Computed values

We ran scalar-relativistic r²SCAN on atomic Pb (isolated, charge 0) (spin-unrestricted, lowest state obtained) and found that its highest occupied orbital energy is -4.20 eV.

We ran scalar-relativistic r²SCAN on an isolated system of one neutral zinc atom and one neutral gallium atom (putative electronic ground state) and found that its energy of the highest occupied orbital at an internuclear distance of 1.2 Å is -5.37 eV, its energy of the highest occupied orbital at an internuclear distance of 1.3 Å is -5.14 eV, its energy of the highest occupied orbital at an internuclear distance of 1.4 Å is -4.95 eV, its energy of the highest occupied orbital at an internuclear distance of 1.5 Å is -4.73 eV, its energy of the highest occupied orbital at an internuclear distance of 1.6 Å is -4.56 eV and its energy of the highest occupied orbital at an internuclear distance of 1.8 Å is -4.26 eV.

When an isolated system of one neutral boron atom and one neutral iron atom (putative electronic ground state) is calculated with scalar-relativistic r²SCAN, the energy of the highest occupied orbital at an internuclear distance of 0.8 Å is -3.04 eV, the energy of the highest occupied orbital at an internuclear distance of 0.9 Å is -3.97 eV, the energy of the highest occupied orbital at an internuclear distance of 1 Å is -3.64 eV, the energy of the highest occupied orbital at an internuclear distance of 1.1 Å is -3.42 eV, the energy of the highest occupied orbital at an internuclear distance of 1.2 Å is -3.34 eV and the energy of the highest occupied orbital at an internuclear distance of 1.3 Å is -3.31 eV.

When an isolated system of one neutral oxygen atom and one neutral yttrium atom (putative electronic ground state) is calculated with scalar-relativistic r²SCAN, the energy of the highest occupied orbital at an internuclear distance of 1 Å is -2.58 eV, the energy of the highest occupied orbital at an internuclear distance of 1.1 Å is -2.71 eV, the energy of the highest occupied orbital at an internuclear distance of 1.2 Å is -2.87 eV, the energy of the highest occupied orbital at an internuclear distance of 1.3 Å is -3.06 eV, the energy of the highest occupied orbital at an internuclear distance of 1.4 Å is -3.27 eV and the energy of the highest occupied orbital at an internuclear distance of 1.5 Å is -3.48 eV.

We ran scalar-relativistic r²SCAN on an isolated system of one neutral argon atom and one neutral palladium atom (putative electronic ground state) and found that its energy of the highest occupied orbital at an internuclear distance of 0.25 Å is -6.73 eV, its energy of the highest occupied orbital at an internuclear distance of 0.3 Å is -5.89 eV, its energy of the highest occupied orbital at an internuclear distance of 0.35 Å is -6.80 eV, its energy of the highest occupied orbital at an internuclear distance of 0.4 Å is -5.06 eV, its energy of the highest occupied orbital at an internuclear distance of 0.45 Å is -3.89 eV and its energy of the highest occupied orbital at an internuclear distance of 0.5 Å is -3.33 eV.

We ran scalar-relativistic r²SCAN on an isolated pair of neutral Al and Tl atoms (lowest electronic state found) and found that its energy of the highest occupied orbital at an internuclear distance of 0.6 Å is -6.42 eV, its energy of the highest occupied orbital at an internuclear distance of 0.7 Å is -6.45 eV, its energy of the highest occupied orbital at an internuclear distance of 0.8 Å is -6.87 eV, its energy of the highest occupied orbital at an internuclear distance of 0.9 Å is -5.79 eV, its energy of the highest occupied orbital at an internuclear distance of 1 Å is -5.45 eV and its energy of the highest occupied orbital at an internuclear distance of 1.1 Å is -5.56 eV.

We ran scalar-relativistic r²SCAN on an isolated system of one neutral strontium atom and one neutral rhodium atom (putative electronic ground state) and found that its energy of the highest occupied orbital at an internuclear distance of 0.3 Å is -2.47 eV, its energy of the highest occupied orbital at an internuclear distance of 0.35 Å is -2.42 eV, its energy of the highest occupied orbital at an internuclear distance of 0.4 Å is -2.46 eV, its energy of the highest occupied orbital at an internuclear distance of 0.45 Å is -2.22 eV, its energy of the highest occupied orbital at an internuclear distance of 0.5 Å is -3.13 eV and its energy of the highest occupied orbital at an internuclear distance of 0.6 Å is -2.58 eV.

We ran scalar-relativistic r²SCAN on an isolated system of one neutral sodium atom and one neutral calcium atom (putative electronic ground state) and found that its energy of the highest occupied orbital at an internuclear distance of 0.4 Å is -3.99 eV, its energy of the highest occupied orbital at an internuclear distance of 0.45 Å is -3.46 eV, its energy of the highest occupied orbital at an internuclear distance of 0.5 Å is -4.73 eV, its energy of the highest occupied orbital at an internuclear distance of 0.6 Å is -3.26 eV, its energy of the highest occupied orbital at an internuclear distance of 0.7 Å is -2.42 eV and its energy of the highest occupied orbital at an internuclear distance of 0.8 Å is -3.83 eV.

When an isolated system of one neutral beryllium atom and one neutral yttrium atom (putative electronic ground state) is calculated with scalar-relativistic r²SCAN, the energy of the highest occupied orbital at an internuclear distance of 0.8 Å is -4.54 eV, the energy of the highest occupied orbital at an internuclear distance of 0.9 Å is -4.45 eV, the energy of the highest occupied orbital at an internuclear distance of 1 Å is -4.34 eV, the energy of the highest occupied orbital at an internuclear distance of 1.1 Å is -4.25 eV, the energy of the highest occupied orbital at an internuclear distance of 1.2 Å is -4.18 eV and the energy of the highest occupied orbital at an internuclear distance of 1.3 Å is -4.15 eV.

When an isolated pair of neutral B and Pd atoms (lowest electronic state found) is calculated with scalar-relativistic r²SCAN, the energy of the highest occupied orbital at an internuclear distance of 0.4 Å is -3.61 eV, the energy of the highest occupied orbital at an internuclear distance of 0.45 Å is -3.70 eV, the energy of the highest occupied orbital at an internuclear distance of 0.5 Å is -3.77 eV, the energy of the highest occupied orbital at an internuclear distance of 0.6 Å is -3.85 eV, the energy of the highest occupied orbital at an internuclear distance of 0.7 Å is -3.54 eV and the energy of the highest occupied orbital at an internuclear distance of 0.8 Å is -3.84 eV.

We ran scalar-relativistic r²SCAN on an isolated system of one neutral copper atom and one neutral indium atom (putative electronic ground state) and found that its energy of the highest occupied orbital at an internuclear distance of 0.3 Å is -1.77 eV, its energy of the highest occupied orbital at an internuclear distance of 0.35 Å is -6.11 eV, its energy of the highest occupied orbital at an internuclear distance of 0.4 Å is -6.92 eV, its energy of the highest occupied orbital at an internuclear distance of 0.45 Å is -6.33 eV, its energy of the highest occupied orbital at an internuclear distance of 0.5 Å is -5.83 eV and its energy of the highest occupied orbital at an internuclear distance of 0.6 Å is -5.15 eV.

We ran scalar-relativistic r²SCAN on an isolated pair of neutral Sr and Y atoms (lowest electronic state found) and found that its energy of the highest occupied orbital at an internuclear distance of 0.7 Å is -3.97 eV, its energy of the highest occupied orbital at an internuclear distance of 0.8 Å is -4.11 eV, its energy of the highest occupied orbital at an internuclear distance of 0.9 Å is -4.19 eV, its energy of the highest occupied orbital at an internuclear distance of 1 Å is -4.07 eV, its energy of the highest occupied orbital at an internuclear distance of 1.1 Å is -4.00 eV and its energy of the highest occupied orbital at an internuclear distance of 1.2 Å is -3.47 eV.